First-principles data

the PtCoO2 (01−12)/In (101) interface was studied in r2SCAN+rVV10 (remark: this method failed its lab check), where its work of separation equals 1.65 J/m², its work of adhesion (lesser of the work of separation and twice the metal surface energy) equals 1.03 J/m² and its contact angle equals 0 degrees.
Within HSE06 + SOC, an In0.5Al0.5As0.5P0.5/Ga0.25In0.75P heterostructure on a (001) InP substrate is found to have a conduction band offset ΔE_c (positive if lower in In0.5Al0.5As0.5P0.5) of -0.398 eV, a valence band offset ΔE_v (positive if lower in Ga0.25In0.75P) of -0.040 eV, a theoretical band gap of In0.5Al0.5As0.5P0.5 of 1.775 eV and a theoretical band gap of Ga0.25In0.75P of 1.337 eV.
Within r2SCAN+rVV10, Ti2C (111) on LiC (112) is found to have a shortest interfacial contact distance of 2.09 Å and an interfacial dipole of 1.96 eV.
Within r2SCAN+rVV10, Fd-3m LaMg2(110) on P21/c La2SiO5(10-1) (remark: this method failed a lab check: work of separation) is found to have a work of separation of 1.05 J/m².
MnAl (201) on Ta3N5 (001) was studied in r2SCAN+rVV10 (remark: this method failed a lab check: work of separation), where its work of separation equals 2.69 J/m².
Within DFT (r2SCAN), Sc5Sn3 on AlGaAs2(001) is found to have an interfacial energy γ of -0.52 J/m².
Within DFT (r2SCAN), the WNi4/AlGaAs2 (001) contact is found to have an interfacial energy γ of 0.92 J/m².
Within r2SCAN+rVV10 with HSE06 band edges, KSmS2 (10-11) on CaCO3 (10-14) (remark: 4f levels left out) is found to have a valence band offset ΔE_v (positive if lower in CaCO3) of 1.91 eV and a conduction band offset ΔE_c (positive if lower in CaCO3) of -2.13 eV.
Within r2SCAN+rVV10, hexagonal CdS (10-10) on SrH2 (100) is found to have a work of separation of 1.00 J/m², a shortest interfacial contact distance of 1.85 Å and an interfacial dipole of 0.85 eV.
Within r2SCAN+rVV10, YSi (111) on InGa3N4 (010) [wurtzite (11-20)] (remark: this method failed a lab check: work of separation) is found to have a work of separation of 1.86 J/m².
Within r2SCAN+rVV10, the AlN (11−20)/Ni (111) interface (remark: this method failed its lab check) is found to have a work of separation of 2.31 J/m², a work of adhesion (lesser of the work of separation and twice the metal surface energy) of 2.31 J/m² and a contact angle of 94 degrees.
Within HSE06 + SOC, an Al0.3125In0.6875As/InP0.3125As0.6875 heterostructure on a (001) InP substrate is found to have a conduction band offset ΔE_c (positive if lower in Al0.3125In0.6875As) of -0.289 eV, a valence band offset ΔE_v (positive if lower in InP0.3125As0.6875) of -0.083 eV, a theoretical band gap of Al0.3125In0.6875As of 1.003 eV and a theoretical band gap of InP0.3125As0.6875 of 0.631 eV.